First-principles data

At the revPBE level, Mg2Mn3AlS8 (space group R-3m) (on the lattice of Mg2Mn3AlSe8) shows a magnetic moment per atom of 0.9 Bohr magnetons per atom.
According to DFT-r2SCAN, Pb6Cr2Mo (space group C222, orthorhombic) (remark: not the ground state) has a magnetic moment per atom of 1.0 Bohr magnetons per atom.
According to DFT-PBE, FeCo (space group R-3m, rhombohedral) has a magnetic moment per atom of 2.0 Bohr magnetons per atom. Experiment gives FeCo (Pm-3m) a saturation moment per atom of 2.42 μB (ordered alloy).
According to DFT-PBEsol, TaTiO4 (space group Pmn21, orthorhombic) (+2% biaxial strain parallel to (100)) has a magnetic moment per atom of 0.0 Bohr magnetons per atom.
At the DFT-r2SCAN level, Pt4CoFe3 (space group C2/m, monoclinic) (+1% [001] uniaxial strain) shows a magnetic moment per atom of 1.6 Bohr magnetons per atom.
At the DFT-PBEsol level, MnCoFe2 (space group R3m, rhombohedral) (-1.5% biaxial strain parallel to (0001)) shows a magnetic moment per atom of 0.8 Bohr magnetons per atom.
At the DFT-r2SCAN level, eta-Fe5Si3 (biaxially strained by -3.6% in the (0001) plane, cell otherwise fixed) shows a magnetic moment per atom of 1.0 Bohr magnetons per atom. In the lab, unstrained Fe5Si3 (D8_8 (Mn5Si3 type), P63/mcm) shows a saturation moment per atom of 0.606 μB (0 K).
At the DFT-r2SCAN level, VMnO2F4 (space group P31, trigonal) shows a magnetic moment per atom of 0.5 Bohr magnetons per atom.